DFT results

We ran scalar-relativistic MP2 on the scandium–zirconium neutral-atom pair in isolation (lowest-energy state found, with respect to the isolated atoms) (remark: not checked against measurements; far from CCSD(T), as second order isn't enough) and found that its interaction energy (1.5 Å apart) is 11.21 eV and its interaction energy (1.6 Å apart) is 5.939 eV. When P at a vacancy trap site in Mo (molybdenum) [Im-3m, cubic] (vacancies in thermal equilibrium, PH3 and H2 partial pressures of 1 bar each, neglecting compound formation) is calculated with r2SCAN+rVV10 on rescaled r2SCAN geometries (remark: not checked against measurements; beyond the dilute limit, so only a formal value), the log10 of the solubility in P atoms per host atom (100 °C) is 4.5, the log10 of the solubility in P atoms per host atom (400 °C) is 3.2 and the log10 of the solubility in P atoms per host atom (800 °C) is 2.8.